Calculated properties

Formula; Space group; Case; Theory; Remark; Result
bare Ge(100), with buckled dimers (p(2×2)); -; "Si atom (in H8NSi3; bonded to 2 H and N, and to Ge of the surface) of reacted trisilylamine (split into H8NSi3 (on Ge) and H (on Ge)), coverage 0.78 per nm²"; HSE06 ΔSCF on r2SCAN+rVV10 geometries; "its lab check passed, but had no case like this; other products may be lower"; Si 2p3/2 XPS peak position on a binding-energy scale zeroed at the adsorbate-free surface's vacuum level and calibrated with one measured line 105.62 eV
indium gallium oxide (amorphous, 1 In per 1 Ga); -; 36 Ga atoms, defect-free, quenched sample 1; r²SCAN; "not checked against measurements; a learned potential made the glass"; "initial-state Ga 1s XPS shift (std. dev. over atoms) 0.23 eV; most negative deviation of the initial-state gallium 1s binding energy from its mean -0.48 eV; maximum ΔEB(Ga 1s) (initial-state, relative to the atoms' mean) 0.44 eV"
gas-phase reaction SbF → Sb + F; -; -; ωB97M(2)//PBE0-D3(BJ); -; enthalpy of bond dissociation at 298 K 400.7 kJ mol⁻¹
Mo; Im-3m; interstitial Cl, under 1 bar of Cl2, if no compound forms; PBEsol on rescaled r2SCAN geometries; not checked against measurements; "base-10 logarithm of the solid solubility of chlorine at 100 °C in atoms per matrix atom -83.0; base-10 logarithm of the solid solubility of chlorine at 400 °C in atoms per matrix atom -47.9; base-10 logarithm of the solid solubility of chlorine at 800 °C in atoms per matrix atom -31.5"
indium gallium oxide (amorphous, 3 In per 1 Ga); -; "O atom (bonded to 2 In and 1 Ga; to 3 In and 1 Ga without the defect; 3.80 Å from the defect) at an O vacancy holding one H (charge -1; as H on metal; the missing O was bonded to 3 In and 1 Ga; nearest metals In at 2.1 Å, Ga at 2.2 Å, In at 2.5 Å, In at 2.7 Å and In at 3.7 Å)"; HSE06 on r2SCAN geometries; "such values missed their lab check; a learned potential made the glass; it may ionize in a larger cell; metals trap two of the electrons, and in HSE06 such forms are almost never as stable as charge +1"; ¹⁷O C_Q -4.05 MHz
interstitial Sn inside the layer in free-standing monolayer 1T-SnSe2; -; -; r2SCAN+rVV10; "depends on the cell's size; the same atoms are lower as another defect; such values missed their lab check"; "transition level ε(+/0) measured from the VBM 0.70 eV; transition level ε(+/0) measured down from the CBM 0.40 eV; ε(+1/0) vs. vacuum -5.63 eV"
the reaction SiH2SiH2* → 2 SiH2* on Co/Si-terminated CoSi(100) precovered with 12.8 Si per nm²; -; 1.17 nm² cell; r2SCAN+rVV10//rev-vdW-DF2; "the same calculation in rev-vdW-DF2 missed its lab check on clean surfaces' barriers; the slab's lower magnetic state isn't used"; "reverse activation energy relative to the separately adsorbed products 1.14 eV; transition-state energy relative to that on the clean surface, both referenced to the gas phase 2.17 eV"
Au_S in free-standing monolayer 1T-SnS2; -; -; HSE06; such values missed their lab check; "transition level ε(+/0) measured from the VBM 1.99 eV; transition level ε(+/0) measured down from the CBM 0.54 eV; ε(+1/0) vs. vacuum -5.45 eV"
short-circuited NiAl/BaTiO3/NiAl (001) heterostructure with Ni-terminated NiAl and with BaTiO3 in the tetragonal P4mm phase; -; 16 cation planes thick, ending in TiO2 below and BaO above, CsCl-type NiAl strained to fit the film, abrupt single-domain model, polarized toward the top interface, planes counted from the interface that the polarization points away from; r2SCAN+rVV10; not checked against measurements; "cation–anion polar displacement along the film normal in cation plane 13 0.14 Å; cation–anion polar displacement along the film normal in cation plane 14 0.13 Å; cation–anion polar displacement along the film normal in cation plane 15 0.14 Å; cation–anion polar displacement along the film normal in cation plane 16 0.12 Å"
rhodium (Rh); Fm-3m, cubic; hafnium replacing rhodium at the 60-degree (1/2)⟨110⟩ dislocation, Burgers vector 1/2⟨110⟩, line along ⟨110⟩, glide plane (111), one defect per 8.0 Å of line; PBEsol; the same calculation in r2SCAN missed its lab check in other metals; binding energy to the dislocation (positive = attractive) 0.70 eV
YAG garnet; -; In on the Y site (In_Y); DD-RSH-CAM; this charge state isn't settled; "distance between In and its nearest neighbor O in the -2 charge state 2.55 Å; displacement of In from the lattice site in charge state -2 0.00 Å"
gas-phase dissociative ionization e⁻ + Ga(O)Me → GaO + CH3⁺ + 2 e⁻; -; -; ωB97M-V//ωB97X-D3(BJ); not checked against measurements; 0 K thermochemical limit for the reaction 12.61 eV
Zn at the (11-23)[1-100] symmetric tilt grain boundary in hcp Ru; -; substituting for Ru, 3.63 solute atoms per nm²; PBEsol + Landauer transport; "the same calculation in r2SCAN missed its lab check on pure metals' clean boundaries; may not be converged"; "solute-induced increase in specific grain boundary resistance 0.010 fΩ m²; AR 0.658 fΩ m²; mean electron reflectivity 53.3 %; specific Landauer conductance (per unit area) 0.8096 ×10¹⁵ S/m²"
amorphous In-Ga-Zn oxide (In:Ga:Zn = 4:1:1); -; "In atom (bonded to 5 O; 3.78 Å from the defect) at an O vacancy (charge +2; the missing O was bonded to 3 In and 1 Ga; nearest metals Ga at 2.1 Å, In at 2.5 Å, In at 2.5 Å, In at 2.6 Å and Zn at 2.8 Å)"; HSE06 on r2SCAN geometries; "such values missed their lab check, which had only other elements; a learned potential made the glass"; C_Q (e²qQ/h) of ¹¹⁵In -109 MHz
hydrogenated a-SiC containing 42 atom % H (Si40C44H60 supercell); -; reaction Si-H + HF → Si-F + H2 of one molecule with one Si-H bond, at one 1.49 Å bond picked for a low transition state, with the attacked Si bonded to H at 1.49, C at 1.86, C at 1.90 and C at 1.92 Å, and the leaving H to 1 Si, with the molecule beside it, before it reacts; r2SCAN+rVV10; the glass is a bond-switching model; "separation between the Si under attack and the departing H 1.52 Å; Si···F separation of the attacked centre and the guest molecule's F 3.30 Å; separation between the incoming molecule's F and the transferred H 0.95 Å; r(H···H) between the transferring and leaving atoms 1.56 Å"
aqueous [B(C2O4)(OH)2]⁻ ion; -; "tetrahedral, singlet, ligand bound by 2 carboxyl O; ligand, in any protonation state: oxalate"; ωB97M-V/SMD//B3LYP-D4 with no outer waters; -; "IAO charge on B 0.94 e; intrinsic atomic orbital charge on the oxalate ligand -1.14 e; average IAO charge per hydroxide ligand -0.40 e; net atomic charge of the most positive H from IAO population analysis 0.403 e"